Computed values

Within r2SCAN+rVV10, In2MgF4 (No. 139) is found to have an E_f of -2.6 eV/atom.
technetium dioxide (No. 60) was studied in r²SCAN, where its E_f equals -1.7 eV/atom. In experiments on TcO2 (P21/c), the formation enthalpy is -103.7 kcal/mol (298 K).
HfKH5 (No. 85) was studied in PBE, where its E_f equals -0.3 eV/atom.
Tl2Hg2CdTe4 (Cc) was studied in PBEsol, where its E_f equals -0.2 eV/atom.